Calculated properties

cyclo[C(CC)CHCHCHCHCH]* on Mo(111) was studied in rev-vdW-DF2, where its net charge of the adsorbed species by Bader analysis equals -1.81 e, its Δφ on adsorption at 1.2 nm² per adsorbate equals -0.37 eV and its largest harmonic frequency of the adsorbed species equals 3085 cm⁻¹.
Within r2SCAN+rVV10, SOCl2 adsorbed on Ru(0001), with a quarter layer of O in hcp hollows (2×2) (coverage 0.99 per nm², intact) (remark: at best metastable, as a reacted form is lower in r2SCAN+rVV10) is found to have a net charge of the adsorbed species by Bader partitioning of -0.12 e and a Φ(with adsorbate) − Φ(without adsorbate) of -0.17 eV.
Mo(NMe2)4 adsorbed on amorphous SiO2 with 2.1 OSiMe3 and 2.1 OH per nm² (coverage 0.69 per nm², intact) was studied in r2SCAN+rVV10 (remark: one small patch, and a learned potential made the glass; the surface is metastable, as it has a lower form), where its net charge of the adsorbed species by Bader partitioning equals 0.02 e and its VL shift upon adsorption equals 0.03 eV.
CH3/Si(100)-(2×1) with OH and H on opposite ends of each dimer and every OH on the same side of the row (coverage 0.85 per nm², intact) was studied in r2SCAN+rVV10 (remark: a self-trapped state could be lower; the gap nearly closes, so it's sensitive to the cell and method; at best metastable, as a reacted form is lower in r2SCAN+rVV10; a bond of the surface opens; some Bader basins are ill defined), where its net charge of the adsorbed species by Bader partitioning equals -0.69 e.
SiH4 adsorbed on bare Cu(100) (coverage 0.99 per nm², intact) was studied in r2SCAN+rVV10 (remark: at best metastable, as a reacted form is lower in r2SCAN+rVV10), where its net charge of the adsorbed species by Bader partitioning equals -0.11 e and its Φ(with adsorbate) − Φ(without adsorbate) equals -0.15 eV.
O3 adsorbed on Rh(111) precovered with 3.0 CH2CHCH2 per nm² (1.01 nm² cell) was studied in rev-vdW-DF2 (remark: includes a transfer of charge that depends on the cell, and is probably overstated; an adsorbed state may be short-lived; only a state on top of the layer, and a chemisorbed one may have been missed; it may split as it lands), where its net charge of the adsorbed species by Bader analysis equals -0.52 e, its change in surface work function after adsorption equals 1.09 eV and its largest harmonic frequency of the adsorbed species equals 1031 cm⁻¹.